DFT results

- cubic diamond (C), O$_{\mathrm{C}}$ defect, charge state -2, free-carrier scattering neglected: r2SCAN + T-matrix and Boltzmann transport (remark: this method missed its lab check on dopants that give free carriers) threshold defect concentration (10% decrease in lattice thermal conductivity κ$_{lat}$, 300 K) 1.7e+18 cm⁻³, threshold defect concentration (50% decrease in lattice thermal conductivity κ$_{lat}$, 300 K) 2.4e+19 cm⁻³